Calculated properties

- c-In2O3, point defect P(O), charge +3, P relaxed off the site, like an interstitial beside a vacancy, no free-carrier scattering: r2SCAN + T-matrix and Boltzmann transport (remark: this method missed its lab check on dopants that give free carriers; the defect's scattering is probably a little low) threshold defect concentration (10% decrease in lattice thermal conductivity κ_lat, 300 K) 7.7e+18 cm^-3, threshold defect concentration (50% decrease in lattice thermal conductivity κ_lat, 300 K) 1.5e+20 cm^-3
- cassiterite (SnO2), point defect Be(Sn), charge -2, Be relaxed off the site, no free-carrier scattering, averaged over directions: HSE06 (partly with r2SCAN force constants) + T-matrix and Boltzmann transport (remark: the same calculation in r2SCAN missed its lab check on dopants that give free carriers; the defect's scattering is probably a little low) threshold defect concentration (10% decrease in lattice thermal conductivity κ_lat, 300 K) 1.2e+19 cm^-3, threshold defect concentration (50% decrease in lattice thermal conductivity κ_lat, 300 K) 1.7e+20 cm^-3
- zinc-blende InAs (F-43m), interstitial B, charge +1, no free-carrier scattering: HSE06 (partly with r2SCAN force constants) + T-matrix and Boltzmann transport (remark: the same calculation in r2SCAN missed its lab check on dopants that give free carriers; the defect's scattering is probably a little low; from a small supercell, whose images affect the defect strongly) threshold defect concentration (10% decrease in lattice thermal conductivity κ_lat, 300 K) 2.4e+18 cm^-3, threshold defect concentration (50% decrease in lattice thermal conductivity κ_lat, 300 K) 6.1e+19 cm^-3
- wurtzite GaN, point defect Cl(i), charge +1, no free-carrier scattering, averaged over directions: HSE06 (partly with r2SCAN force constants) + T-matrix and Boltzmann transport (remark: the same calculation in r2SCAN missed its lab check on dopants that give free carriers; the defect's scattering is probably a little low; rough, as a distortion around the defect is nearly unstable) threshold defect concentration (10% decrease in lattice thermal conductivity κ_lat, 300 K) 1.2e+18 cm^-3, threshold defect concentration (50% decrease in lattice thermal conductivity κ_lat, 300 K) 2.5e+19 cm^-3
- α-Al2O3 (R-3c), Zr on Al's site, neutral, 1 unpaired electron, averaged over directions: HSE06 (partly with r2SCAN force constants) + T-matrix and Boltzmann transport (remark: the same calculation in r2SCAN missed its lab check; leaves out scattering by the defect's spin or reorientation) threshold defect concentration (10% decrease in lattice thermal conductivity κ_lat, 300 K) 1.9e+19 cm^-3, threshold defect concentration (50% decrease in lattice thermal conductivity κ_lat, 300 K) 3.4e+20 cm^-3
- rutile GeO2, point defect W(Ge), charge +1, 1 unpaired electron, no free-carrier scattering, averaged over directions: HSE06 (partly with r2SCAN force constants) + T-matrix and Boltzmann transport (remark: the same calculation in r2SCAN missed its lab check on dopants that give free carriers; the defect's scattering is probably a little low; leaves out scattering by the defect's spin or reorientation) threshold defect concentration (10% decrease in lattice thermal conductivity κ_lat, 300 K) 2.8e+19 cm^-3, threshold defect concentration (50% decrease in lattice thermal conductivity κ_lat, 300 K) 5.4e+20 cm^-3
- diamond cubic Si (Fd-3m), interstitial Al, charge +2, 1 unpaired electron, no free-carrier scattering: PBEsol (partly with r2SCAN force constants) + T-matrix and Boltzmann transport (remark: the same calculation in r2SCAN missed its lab check on dopants that give free carriers; leaves out scattering by the defect's spin or reorientation) threshold defect concentration (10% decrease in lattice thermal conductivity κ_lat, 300 K) 1.8e+19 cm^-3, threshold defect concentration (50% decrease in lattice thermal conductivity κ_lat, 300 K) 3.7e+20 cm^-3
- β-SiC, point defect I(C), charge +1, no free-carrier scattering: HSE06 (partly with r2SCAN force constants) + T-matrix and Boltzmann transport (remark: the same calculation in r2SCAN missed its lab check on dopants that give free carriers; the defect's scattering is probably a little low; may not be converged in the phonon mesh; from a small supercell, whose images affect the defect strongly) threshold defect concentration (10% decrease in lattice thermal conductivity κ_lat, 300 K) 2.1e+18 cm^-3, threshold defect concentration (50% decrease in lattice thermal conductivity κ_lat, 300 K) 3.8e+19 cm^-3
- zinc-blende AlP (F-43m), Cr on Al's site, charge +1, 2 unpaired electrons, no free-carrier scattering: PBEsol (partly with r2SCAN force constants) + T-matrix and Boltzmann transport (remark: the same calculation in r2SCAN missed its lab check on dopants that give free carriers; the defect's scattering is probably a little low; leaves out scattering by the defect's spin or reorientation) threshold defect concentration (10% decrease in lattice thermal conductivity κ_lat, 300 K) 1.9e+19 cm^-3, threshold defect concentration (50% decrease in lattice thermal conductivity κ_lat, 300 K) 2.8e+20 cm^-3
- beta-Si3N4, point defect Au(i), charge +1, no free-carrier scattering, averaged over directions: r2SCAN + T-matrix and Boltzmann transport (remark: this method missed its lab check on dopants that give free carriers; the defect's scattering is probably a little low; this method makes the pure crystal's conductivity far too high; a defect's relative effect may be much too large) threshold defect concentration (10% decrease in lattice thermal conductivity κ_lat, 300 K) 5.8e+18 cm^-3, threshold defect concentration (50% decrease in lattice thermal conductivity κ_lat, 300 K) 1.5e+20 cm^-3